DFT results

Calculations on EuBe<sub>13</sub> intermetallic (Fm-3c) with DFT-r2SCAN yield an ε′(633 nm) of -0.10 and an Im(ε) at 633 nm of 18.

Calculations on CuNaTeSe<sub>3</sub> (P2<sub>1</sub>/m) with r2SCAN+rVV10 yield an ε′(633 nm) of 15 and an Im(ε) at 633 nm of 17.

Calculations on CoAsTe (P21/c) with DFT-r2SCAN yield an ε′(633 nm) of 21 and an Im(ε) at 633 nm of 22.

Calculations on La<sub>2</sub>RhPd<sub>3</sub>Ga<sub>4</sub> intermetallic (P-4m2) with DFT-r2SCAN yield an ε′(633 nm) of -5.6 and an Im(ε) at 633 nm of 17.

With DFT-r2SCAN, we obtain for Hf4ZnGeC2 (P-6m2) an ε′(633 nm) of 0.79 and an Im(ε) at 633 nm of 20.

With DFT-r2SCAN, we obtain for Nb<sub>4</sub>W<sub>3</sub>Rh intermetallic (Pmmm) an ε′(633 nm) of -12 and an Im(ε) at 633 nm of 30.

With DFT-r2SCAN, we obtain for Y3AgN (Imma) an ε′(633 nm) of 2.5 and an Im(ε) at 633 nm of 10.

Calculations on LaAu<sub>2</sub>In<sub>3</sub> intermetallic (C2/m) with DFT-r2SCAN yield an ε′(633 nm) of -11 and an Im(ε) at 633 nm of 25.